## β-Ga<sub>2</sub>O<sub>3</sub>, complex formed by Ge replacing Ga and Fe replacing Ga, charge 0, spin 2, on the Ga site with 4 O at a mean 1.84 Å and the Ga site with 6 O at a mean 2.00 Å, about C1 symmetry
r²SCAN on HSE06 geometries results
summed spin population Σρ(Fe): 3.67 electrons
summed spin population Σρ(Ga): 0.01 electrons
summed spin population Σρ(Ge): 0.00 electrons
summed spin population Σρ(O): 0.32 electrons